- clean Ru(0001), surface Ru atom (bonded to 9 Ru, and to N of the adsorbate; level with the adsorbate-free surface's top heavy atom; one of 2 alike) beside intact adsorbed N2H4, adsorbed at an areal density of 0.99/nm²: RPBE ΔSCF on r2SCAN+rVV10 geometries Ru 3d5/2 core-level binding energy relative to EF (calibrated against one experimental peak) 279.83 eV, binding energy offset of the ruthenium 3d5/2 photoemission peak from the substrate's own peak -0.17 eV